Calculations on an O atom (bonded to C and Al, and to Si of the surface) of intact adsorbed AlMe2(OiPr) on OH-terminated amorphous SiO2 (4.1 OH nm⁻²) (surface coverage 0.69 nm⁻²) with r2SCAN on r2SCAN+rVV10 geometries (remark: one small patch, and a learned potential made the glass; the surface is metastable, as it has a lower form; at best metastable, as a reacted form is lower) yield a Bader charge of O (ground state) of -1.44 e, a Bader charge of O (with the core hole, counting its charge) of -0.84 e and an adsorbate's gain of Bader electrons with the core hole (which overstates the charge transfer) of 0.14.